First-principles data

compound & system & method & remark & smallest bonded Ge–Ge distance [Å] & longest Ge-Ge bond distance [Å] & Ge–O(ads) bond length [Å] \\
\hline
dimerized Ge(100) (2×1) with a monolayer of H, one on each dimer atom & surface Ge atom (bonded to 3 Ge, and to O of the adsorbate; level with the adsorbate-free surface's top heavy atom) beside reacted atomic O (turned into OH (with H from the slab, on Ge)), surface coverage 0.78 nm⁻² & r²SCAN+rVV10 & other products may be lower & 2.44 & 2.52 & 1.80 \\